Calculated properties

compound, system, theory, result
isolated system of one neutral oxygen atom and one neutral krypton atom, "lowest-energy state found, μ > 0 for Kr(δ+) polarity", scalar-relativistic r2SCAN, dipole moment (1.6 Å apart) 3.15 D; dipole moment (1.8 Å apart) 3.39 D; dipole moment (2 Å apart) 1.43 D; dipole moment (2.2 Å apart) 1.19 D; dipole moment (2.4 Å apart) 0.88 D; dipole moment (2.6 Å apart) 0.61 D
gaseous As(OEt)3, -, PBE0-D3(BJ), dipole moment 1.46 D; HOMO energy -7.42 eV; calculated HOMO-LUMO gap 7.23 eV; zero-point energy 556.2 kJ/mol; standard entropy at 298 K 501 J/(mol K); harmonic wavenumber of the strongest infrared band 1093 cm-1
gaseous SbH2Me, -, PBE0-D3(BJ), dipole moment 0.76 D; HOMO energy -7.03 eV; calculated HOMO-LUMO gap 6.46 eV; zero-point energy 130.3 kJ/mol; standard entropy at 298 K 284 J/(mol K); harmonic wavenumber of the strongest infrared band 1950 cm-1
gaseous Al(C7H13N2)(Me)2 (C7H13N2 has SMILES CN=C(C)C=C(C)[N-]C), "from the crystal with space group Pmmn, 2 formula units per primitive cell", rev-vdW-DF2, dipole moment 3.34 D; lowest harmonic wavenumber 26 cm-1; mean Al-N bond length 1.920 Å; mean Al-C bond length 1.981 Å
gaseous In(acac)3, acac: acetylacetonato, PBE0-D3(BJ), dipole moment 0.10 D; HOMO energy -6.55 eV; calculated HOMO-LUMO gap 5.39 eV; zero-point energy 887.1 kJ/mol; standard entropy at 298 K 735 J/(mol K); harmonic wavenumber of the strongest infrared band 1652 cm-1
gaseous Ru(SiH3)2(tmm)(CO)2, tmm: trimethylenemethane, ωB97X-D3(BJ), dipole moment 3.17 D
isolated system of one neutral hydrogen atom and one neutral iridium atom, "lowest-energy state found, μ > 0 for Ir(δ+) polarity", scalar-relativistic r2SCAN, dipole moment (0.7 Å apart) 0.53 D; dipole moment (0.8 Å apart) 0.63 D; dipole moment (0.9 Å apart) 0.66 D; dipole moment (1 Å apart) 0.80 D; dipole moment (1.1 Å apart) 0.92 D; dipole moment (1.2 Å apart) 1.02 D
gaseous Ti(C5Me5)(OMe)2, name: dimethoxo(pentamethylcyclopentadienyl)titanium, ωB97M-V without VV10//ωB97X-D3(BJ), dipole moment 1.62 D
an isolated pair of neutral Cu and Hg atoms, "lowest electronic state found, positive if the Hg end is positive", scalar-relativistic r2SCAN, dipole moment (0.8 Å apart) 0.86 D; dipole moment (0.9 Å apart) 1.50 D; dipole moment (1 Å apart) -0.31 D; dipole moment (1.1 Å apart) 1.07 D; dipole moment (1.2 Å apart) 0.03 D; dipole moment (1.3 Å apart) 0.86 D
isolated system of one neutral helium atom and one neutral antimony atom, "lowest-energy state found, μ > 0 for Sb(δ+) polarity", scalar-relativistic r2SCAN, dipole moment (0.1 Å apart) -0.19 D; dipole moment (0.125 Å apart) -0.22 D; dipole moment (0.15 Å apart) -0.23 D; dipole moment (0.2 Å apart) -0.20 D; dipole moment (0.25 Å apart) -0.23 D; dipole moment (0.3 Å apart) -0.28 D
an isolated pair of neutral Ge and Pd atoms, "lowest electronic state found, positive if the Pd end is positive", scalar-relativistic r2SCAN, dipole moment (1.3 Å apart) -0.83 D; dipole moment (1.4 Å apart) -1.35 D; dipole moment (1.5 Å apart) -0.99 D; dipole moment (1.6 Å apart) -0.71 D; dipole moment (1.8 Å apart) -0.35 D; dipole moment (2 Å apart) -0.28 D
gaseous [InMe]2, -, PBE0-D3(BJ), dipole moment 0.00 D; HOMO energy -4.95 eV; calculated HOMO-LUMO gap 2.70 eV; zero-point energy 180.3 kJ/mol; standard entropy at 298 K 400 J/(mol K); harmonic wavenumber of the strongest infrared band 449 cm-1